Simulation summary

Crystal & Space group & Case & Theory & Result \\
\hline
rhombohedral Hf$_{3}$S$_{3}$Se$_{2}$Te & #146 & ultrathin sheet, layer count 2 & HSEsol & theoretical smallest direct gap 1.970 eV \\
rhombohedral Ba$_{2}$SrIn$_{3}$Sn$_{3}$H$_{3}$ & #146 & - & HSE06 & density 5.649 g/cm³; mean distance to the nearest neighbour 2.362 Å; lattice constant a 8.199 Å; lattice constant c 16.15 Å; mean distance from Ba to its 3 nearest neighbours 2.808 Å; mean distance from Sr to its 3 nearest neighbours 2.674 Å \\
Cd3ZnSe2Te2 & Amm2 & neutral Cd-on-Te antisite, 32-atom cell & HSE06 & mean outward shift of the defect site's first shell of neighbours 0.029 Å; largest shift of a host atom 0.785 Å \\
rhombohedral K$_{2}$BaSnI$_{6}$ & #146 & Ca substituting for K (site 1 of 2), 1 out of 6 & SCAN0 & theoretical gap between filled and empty levels 2.687 eV; net spin moment of the cell 1 μB; largest spin moment on one atom 0.379 μB \\